At the HSE06 on r2SCAN+rVV10 geometries level, a parallel vdW bilayer with the lower MoS$_{2}$ layer on AbA sites and the upper WS$_{2}$ layer on CaC sites (letters run bottom to top, capital letters denote anions, lattice-matched by strain, E$_{ext}$ = D/ε_0 out of plane, positive upward, no ionic relaxation in the field) (remark: not checked against measurements) shows a calculated band gap at -2 V/nm of 1.776 eV, a calculated band gap at 0 V/nm of 1.648 eV and a calculated band gap at 2 V/nm of 1.487 eV.